Calculated properties

Sc8Te in #189 by r2SCAN meta-GGA -> unscreened intraband plasma energy 2.38 eV, lowest principal unscreened plasma frequency 1.21 eV, energy of the lowest-lying plasmon 13.82 eV, LSPR quality factor −ε′/ε″ (λ = 633 nm) 0.02, solar absorptance at zero transmittance 47 %, visible transmittance T_vis at a film thickness of 10 nm 24 %
Ni7Pt4Ge in #8 by r2SCAN meta-GGA -> Ni-3d N(EF) per eV per Ni atom 0.90, Pt-5d N(EF) per eV per Pt atom 0.50, Ge-4s N(EF) per eV per Ge atom 0.083, Ge-4p N(EF) per eV per Ge atom 0.21
Co2HfIn in #225 by r2SCAN meta-GGA -> logarithmic volume derivative of the magnetic moment 1.45, bulk modulus −V(∂P/∂V) 145 GPa
Sr2Ir3PtGa4 in #115 by r2SCAN meta-GGA -> perceptual lightness L* 81, a* coordinate in CIELAB color space -1, b* value 4, CIE 1976 a,b chroma 4
SrMnNpO5 in #2 by r²SCAN+U shifted to the HSE06 gap -> refractive index (589 nm, 22° from c) 2.18, n (λ = 589 nm, E at 41° to a) 2.37, principal refractive index at 589 nm (10° from b) 2.43
GdYPt4Sn2 in #187 by r2SCAN meta-GGA -> ⟨V_Bader⟩(Gd) 16.3 Å³, ⟨V_Bader⟩(Y) 14.4 Å³, ⟨V_Bader⟩(Pt) 23.3 Å³, ⟨V_Bader⟩(Sn) 19.3 Å³
K3BiO3 in I-43m by r2SCAN meta-GGA -> magnitude of the Bi quadrupole coupling constant 436 MHz, highest pure quadrupole resonance frequency of bismuth 72.7 MHz, Vzz at the O nucleus 8.78 ×10²¹ V/m², O quadrupolar asymmetry parameter ηQ 0.01, magnitude of the O quadrupole coupling constant 5.43 MHz, highest pure quadrupole resonance frequency of oxygen 1.63 MHz
SrAu2P4 in #70 by r2SCAN meta-GGA -> Vzz at the Sr nucleus -4.21 ×10²¹ V/m², Sr quadrupolar asymmetry parameter ηQ 0.18, magnitude of the Sr quadrupole coupling constant 31.1 MHz, highest pure quadrupole resonance frequency of strontium 5.17 MHz, Vzz at the P nucleus -7.68 ×10²¹ V/m², P quadrupolar asymmetry parameter ηQ 0.67